the reaction NH2* → NH* + H* on Si-terminated Mo5Si3(110) was studied in rev-vdW-DF2, where its nitrogen-hydrogen distance in the activated complex (bond being broken) equals 1.43 angstrom, its ν$_{imag}$ of the transition state (magnitude, slab frozen) equals 1218 1/cm, its transition-state net Bader charge of the adsorbate equals -1.04 e and its zero-point energy correction to the forward activation energy equals -0.18 eV.